* BaLaIn2 (space group P4/mmm): DFT (r2SCAN) optical absorption per unit volume of a small spherical particle in water between 400 and 700 nm 25 μm²/μm³, optical absorption per unit volume of a small spherical particle in water between 700 and 1350 nm 4.7 μm²/μm³
* NbPd5As (space group P4/mmm): DFT (r2SCAN) optical absorption per unit volume of a small spherical particle in water between 400 and 700 nm 11 μm²/μm³, optical absorption per unit volume of a small spherical particle in water between 700 and 1350 nm 3.1 μm²/μm³
* ErPtSn (space group #189): DFT (r2SCAN) optical absorption per unit volume of a small spherical particle in water between 400 and 700 nm 13 μm²/μm³, optical absorption per unit volume of a small spherical particle in water between 700 and 1350 nm 3.0 μm²/μm³
* HfMoZn4 (space group F-43m): DFT (r2SCAN) optical absorption per unit volume of a small spherical particle in water between 400 and 700 nm 11 μm²/μm³, optical absorption per unit volume of a small spherical particle in water between 700 and 1350 nm 5.4 μm²/μm³
* PSr2 (space group #166): r2SCAN+rVV10 optical absorption per unit volume of a small spherical particle in water between 400 and 700 nm 15 μm²/μm³, optical absorption per unit volume of a small spherical particle in water between 700 and 1350 nm 8.1 μm²/μm³
* AlCu2 (space group #63): DFT (r2SCAN) optical absorption per unit volume of a small spherical particle in water between 400 and 700 nm 19 μm²/μm³, optical absorption per unit volume of a small spherical particle in water between 700 and 1350 nm 2.8 μm²/μm³
* La2PtGa5 (space group Cmcm): DFT (r2SCAN) optical absorption per unit volume of a small spherical particle in water between 400 and 700 nm 12 μm²/μm³, optical absorption per unit volume of a small spherical particle in water between 700 and 1350 nm 4.0 μm²/μm³
* Pt5Si3Sr2 (space group #72): DFT (r2SCAN) optical absorption per unit volume of a small spherical particle in water between 400 and 700 nm 24 μm²/μm³, optical absorption per unit volume of a small spherical particle in water between 700 and 1350 nm 4.8 μm²/μm³
* BiO6PtSr (space group #149): DFT (r2SCAN) optical absorption per unit volume of a small spherical particle in water between 400 and 700 nm 6.2 μm²/μm³, optical absorption per unit volume of a small spherical particle in water between 700 and 1350 nm 4.6 μm²/μm³
* MoPtRh (space group #107): DFT (r2SCAN) optical absorption per unit volume of a small spherical particle in water between 400 and 700 nm 8.5 μm²/μm³, optical absorption per unit volume of a small spherical particle in water between 700 and 1350 nm 2.2 μm²/μm³
* Ti3Nb3Ge4 (space group Amm2): DFT (r2SCAN) optical absorption per unit volume of a small spherical particle in water between 400 and 700 nm 13 μm²/μm³, optical absorption per unit volume of a small spherical particle in water between 700 and 1350 nm 5.1 μm²/μm³
* Ti2MnPt (space group Fm-3m): DFT (r2SCAN) optical absorption per unit volume of a small spherical particle in water between 400 and 700 nm 18 μm²/μm³, optical absorption per unit volume of a small spherical particle in water between 700 and 1350 nm 4.7 μm²/μm³
* C2NbV2 (space group #166): DFT (r2SCAN) optical absorption per unit volume of a small spherical particle in water between 400 and 700 nm 13 μm²/μm³, optical absorption per unit volume of a small spherical particle in water between 700 and 1350 nm 4.8 μm²/μm³
* Y5In2Ge2 (space group Cmce): DFT (r2SCAN) optical absorption per unit volume of a small spherical particle in water between 400 and 700 nm 19 μm²/μm³, optical absorption per unit volume of a small spherical particle in water between 700 and 1350 nm 6.7 μm²/μm³
* ordered Ta0.5Nb0.5WB2 (space group #25): DFT (r2SCAN) optical absorption per unit volume of a small spherical particle in water between 400 and 700 nm 15 μm²/μm³, optical absorption per unit volume of a small spherical particle in water between 700 and 1350 nm 4.7 μm²/μm³
* GeMnRh (space group #189): DFT (r2SCAN) optical absorption per unit volume of a small spherical particle in water between 400 and 700 nm 13 μm²/μm³, optical absorption per unit volume of a small spherical particle in water between 700 and 1350 nm 5.0 μm²/μm³